{"compound": "Al4C2SeSn", "space_group": "P-6m2, no. 187", "method": "PET-OMat-S (machine-learned potential)", "bulk modulus [GPa]": 120}
{"compound": "Au4NbZn3", "space_group": "P4/mmm, no. 123", "method": "hybrid DFT (HSE06)", "bulk modulus [GPa]": 137}
{"compound": "Sr4ZnCdSn4O2S12", "space_group": "P-4", "system": "on the lattice of Sr4ZnCdGe4O2S12", "method": "DFT (r2SCAN)", "bulk modulus [GPa]": 61}
{"compound": "Co2Mo3Pt3", "space_group": "Pmm2, no. 25", "method": "MACE-MPA-0 (machine-learned potential)", "bulk modulus [GPa]": 241}
{"compound": "AsBa", "space_group": "P63/mmc, no. 194", "method": "MACE-MPA-0 (machine-learned potential)", "bulk modulus [GPa]": 41}
{"compound": "Cd5GaMn2", "space_group": "Pbam, no. 55", "method": "DFT (r2SCAN)", "bulk modulus [GPa]": 62}
{"compound": "TaW4V4", "space_group": "I4/mmm", "method": "DFT (r2SCAN)", "bulk modulus [GPa]": 247}
{"compound": "NbVO5", "space_group": "P4/nmm", "method": "DFT (r2SCAN)", "bulk modulus [GPa]": 98}
{"compound": "Pd5S", "space_group": "C2/m", "method": "DFT (r2SCAN)", "bulk modulus [GPa]": 157}
{"compound": "HfTaW2", "space_group": "Fm-3m, no. 225", "method": "PET-MAD-S 1.6 (machine-learned potential)", "bulk modulus [GPa]": 183}
{"compound": "FeNiTiZn", "space_group": "F-43m, no. 216", "system": "constrained to the TiFeNiAl lattice", "method": "DFT-PBEsol", "bulk modulus [GPa]": 180}
{"compound": "Au3Ga2Sr", "space_group": "P6/mmm, no. 191", "method": "PET-OMat-S (machine-learned potential)", "bulk modulus [GPa]": 72}